Computed values

r2SCAN+rVV10 predicts that MgV$_2$O$_8$H$_4$ in C2 has a shear modulus of 22 GPa and a Young's modulus of 58 GPa. a learned potential, on slabs that it relaxed and DFT didn't predicts that Zr$_4$N$_5$ in I4/m has a mean surface energy of the equilibrium shape, from slabs that a learned potential relaxed and DFT didn't of 1.59 J/m², a share of the equilibrium shape on its main form of face, from slabs that a learned potential relaxed and DFT didn't of 53 %, a flatness of the equilibrium shape, from slabs that a learned potential relaxed and DFT didn't of 1, an elongation of the equilibrium shape, from slabs that a learned potential relaxed and DFT didn't of 1.01 and a sphericity of the equilibrium shape, from slabs that a learned potential relaxed and DFT didn't of 0.87. r²SCAN predicts that a neutral vacancy on the O sublattice in trigonal La2NdCuAl2O9 in P-3c1 (remark: 4f moments left out) has a change of the net moment by a vacancy of 2.37 μB. r²SCAN predicts that GaZn$_2$Ni$_{20}$B$_6$ in Fm$\bar{3}$m has a density of 8.51 g/cm³, an energy above competing phases of 4 meV/atom, a cohesive energy of 4.97 eV/atom and a states at Fermi level of 0.29 per eV per atom. r²SCAN gives the (110) surface of calcium ferrite-type CaAl2O4 in Pnma a surface energy of 1.70 J/m². r²SCAN gives the (10$\bar{1}$2) facet of Ti$_3$C in P$\bar{3}$m1 a work function of 3.96 eV. r2SCAN+rVV10 gives Ca$_3$SiO in C2/c an energy of formation of -1.52 eV per atom. r2SCAN+U predicts that a neutral O vacancy defect in CrLaSrO$_4$ in I4mm has a change of the net moment by a vacancy of 0.00 μB. band alignment in G0W0 (on r2SCAN's bands) gives the (201) surface of RaBa(O2)2 in P21/m an ionisation energy by G0W0 at the most stable face of 5.34 eV and an electron affinity by G0W0 of -0.69 eV. r²SCAN predicts that Cu$_4$Ac$_3$Si$_4$ in I4/mmm has a net moment of 0.00 μB per atom. r²SCAN predicts that the (111) facet of IrOsTiMg in F$\bar{4}$3m has a surface energy of 2.49 J/m². r2SCAN+rVV10 predicts that PaFrO$_3$ in Pm$\bar{3}$m has a net moment of 0.00 μB per atom. GGA-PBEsol predicts that the (111) surface of Sm2O3 in Ia-3 (remark: 4f levels left out) has an ionization potential of 5.31 eV. r2SCAN+rVV10 gives Ag$_2$Y$_4$Sb in I$\bar{4}$2d an energy of formation of -0.48 eV per atom. r2SCAN+rVV10 predicts that the (001) facet of Ga$_6$Ti$_4$Li$_4$Na in P4/mmm has a work function of 2.62 eV. r2SCAN+rVV10 gives TaAl$_2$NaN$_4$ in R$\bar{3}$m a volume of 11.3 Å³ per atom. r²SCAN predicts that the (010) facet of Bi$_4$Pb$_3$Pd$_3$ in Cmcm has a surface energy of 0.49 J/m². r2SCAN+U predicts that V$_4$CoMg$_3$P$_{16}$O$_{48}$ in P2 has a density of 3.05 g/cm³ and an energy above competing phases of 9 meV/atom. r²SCAN predicts that La3CuON2 in P4/mmm has a surface energy of the lowest termination of the easiest face of 0.79 J/m² and a work function of the lowest termination of the easiest face of 2.61 eV. GGA-PBEsol predicts that Nb5Ge3 in I4/mcm has a density of 8.68 g/cm³, an energy above competing phases of -33 meV/atom and a states at Fermi level of 0.47 per eV per atom. Experimentally, it has a density of 8.55 g/cm³ (W5Si3 type, X-ray density). r2SCAN+rVV10 predicts that the (100) facet of FeW$_4$N$_{70}$Br in P1 (remark: perhaps lowered by a distortion) has a surface energy of 0.35 J/m². HSE06+D3 predicts that BaAgCuTe2 in Pnma has a volume of 26.2 Å³ per atom. r2SCAN+U+rVV10 gives the (100) surface of CuMg(OH)3 in P212121 an ionization potential of 5.02 eV. r²SCAN gives V$_8$TlSe$_{14}$S$_2$ in Pm (remark: the magnetic order is undecided) a largest atomic moment of 1.38 μB, a magnetisation of 0.17 T, a size of the spin polarisation at Fermi level of 59 % and a lead of parallel spins over the best other order of 1 meV per magnetic atom.